{"formula": "Sn₂S₃Se", "sg": "Pmn2₁", "case": "2D slab, layer number N = 1", "xc": "PBE+D3(BJ)", "cleavage energy Ecl [J/m2]": 0.33}
{"formula": "HfSSe", "sg": "P2/m", "case": "2D slab, layer number N = 1", "xc": "PET-OMAD-S+D3(BJ) (machine-learned potential)", "cleavage energy Ecl [J/m2]": 0.68}
{"formula": "MoReS₄", "sg": "C2/m", "case": "2D slab, layer number N = 1", "xc": "rev-vdW-DF2", "cleavage energy Ecl [J/m2]": 0.43}
{"formula": "Sn₂SSe", "sg": "P2₁/m", "case": "2D slab, layer number N = 1", "xc": "rev-vdW-DF2", "remark": "doubtful", "cleavage energy Ecl [J/m2]": 0.48}
{"formula": "W₂Se₃Te", "sg": "Pmc2₁", "case": "2D slab, layer number N = 1", "xc": "PET-OMat-S+D3(BJ) (machine-learned potential)", "cleavage energy Ecl [J/m2]": 0.56}
{"formula": "WSTe", "sg": "P6₃mc", "case": "2D slab, thickness of 4 layers", "xc": "PBE+D3(BJ)", "cleavage energy Ecl [J/m2]": 0.89}
{"formula": "orthorhombic GeS", "sg": "Pnma", "case": "2D slab, layer number N = 1", "xc": "DFT (LDA)", "remark": "doubtful: it relaxed to a cell whose proportions differ from the given one's by over 8%", "cleavage energy Ecl [J/m2]": 0.54}
{"formula": "BiSbTe₃", "sg": "P2/m", "case": "2D slab, thickness of 2 layers", "xc": "PBE+D3(BJ)", "remark": "doubtful", "cleavage energy Ecl [J/m2]": 0.36}
{"formula": "1T-PtSe₂", "sg": "P3̄m1", "case": "2D slab, thickness of 2 layers", "xc": "r2SCAN+D3(BJ)", "cleavage energy Ecl [J/m2]": 0.45}
{"formula": "α-Bi₂Te₃", "case": "2D slab, thickness of 2 layers", "xc": "r2SCAN+D3(BJ)", "cleavage energy Ecl [J/m2]": 0.32}
{"formula": "Sn₄Se₅S₃", "sg": "Cm", "case": "2D slab, thickness of 3 layers", "xc": "PBE+D3(BJ)", "cleavage energy Ecl [J/m2]": 0.39}
{"formula": "3R-MoS2", "sg": "R3m", "case": "sheet, 2 layers", "xc": "DFT (LDA)", "cleavage energy Ecl [J/m2]": 0.28}